Calculated properties

[HSEsol] tetragonal MnCo3Al4 (space group P4/mmm, no. 123): calculated E_gap = 0.00 eV
[PBEsol] cubic Fe7InC2 (space group Fm-3m, no. 225): calculated E_gap = 0.00 eV
[HSE06+D3(BJ)] PtPd2Te3Se3 (space group R3), sheet, 1 layer: calculated E_gap = 0.92 eV
[HSE06] wurtz-stannite Ag2HgGeS4 (space group Pmn21, no. 31): calculated E_gap = 1.40 eV